DFT results

According to HISS, oxygen vacancy (V_O) close to the interface between amorphous SiO2 and amorphous InGaZnO4 (model 2) (at a depth of 3.2 Å in amorphous InGaZnO4 from interface 1, with 2 Ga and 1 Zn nearest neighbors) (remark: one site in one model; shallow levels aren't counted; a nearby site is lower; a lower state of another sort isn't counted; a lower structure may be missing) has a stable charge with the Fermi level at the VBM of amorphous InGaZnO4 of 2 e and a stable charge with the Fermi level at the CBM of amorphous InGaZnO4 of 0.00 e.

According to HISS, N on O's site with added F near the interface of amorphous Al2O3 on amorphous InGaZnO4 (6.5 Å into the amorphous InGaZnO4 from interface 1) (remark: one site in one model; shallow levels aren't counted; includes a wider rearrangement of the stack; its depth differs with its charge) has a stable charge with the Fermi level at the VBM of amorphous InGaZnO4 of 4 e and a stable charge with the Fermi level at the CBM of amorphous InGaZnO4 of -2 e.